SevenNet-0 (machine-learned potential) predicts that Zn3Be2Se4Te (R3m, No. 160) has a mean atomic volume of 22.2 Å3/atom.

HSE06 predicts that TiSi2C3 (P3m1, No. 156) has a calculated Eg^dir of 2.025 eV.

PBEsol predicts that V2CaO6 (C2/m, No. 12) (uniaxial strain ∥ [001]: +1%, transverse dimensions constant) (remark: doubtful: a control may not isolate what it is meant to, or may not be quite as described) has an E(ε) − E(0) of 0.364 meV atom⁻¹ and a tension-positive uniaxial stress of 0.899 GPa.

PBEsol predicts that PtCoMg2Sb2 (P-4m2, No. 115) has a mean atomic volume of 19.2 Å3/atom.